Computed values

Q: What does r2SCAN give for a two-dimensional crystal of Mo2 S1 Se3 in #26 (2 monolayers) (remark: doubtful)?
A: The ionization potential is 5.71 eV.

Task: estimate the PET-OMat-S (machine-learned potential) result for Sb5 Sc4 Ti1 in #139.
Answer: elastic constant C44 18.84 GPa, Poisson's ratio (Hill average) 0.290, longitudinal speed of sound in a polycrystal 4.436 km/s, transverse speed of sound in a polycrystal 2.410 km/s and elastic Debye temperature 274.6 K

Task: estimate the HSE06 result for Al3 Pt4 Sc1(11$\bar{2}$0) in #166 (film thickness 8.6 Å) (remark: doubtful: it includes the strain energy of another functional's geometry).
Answer: surface energy 1.59 J/m²

Q: What does r2SCAN give for the (110) surface of BeTlCl3 in C2/m (13.5 Å film)?
A: The electron affinity is 2.44 eV.

Q: What does GW (G0W0 from r2SCAN) give for a neutral vacancy on the H sublattice (V$_\text{H}$) (site 2 of 5) in F4 H5 In1 N1 O1 in #2 (24-site supercell)?
A: The theoretical gap between filled and empty levels is 5.491 eV.

Task: estimate the PBEsol result for B incorporated on the C sublattice (B$_\text{C}$) (site 1 of 6) in C3 Mo1 Si1 Ti1 in #156 (on 1 of 18 sublattice sites).
Answer: density of states within about 0.4 eV of the Fermi level 0.288 states/eV per atom

Task: estimate the HSE06 result for Ir4 Rh1(10$\bar{1}$1) in #166 (film thickness 7.0 Å) (remark: doubtful: it includes the strain energy of another functional's geometry).
Answer: surface energy 3.14 J/m²

Task: estimate the PBEsol result for a (001) film of ZrTa8Nb2 (about 7 Å thick (on the ordered crystal's own axes), with Hf for the outermost Ta).
Answer: mean distance to the nearest neighbour 2.800 Å, height between the outermost atoms 6.409 Å and distance from a replaced site to the nearest atom of the rest of the film 2.844 Å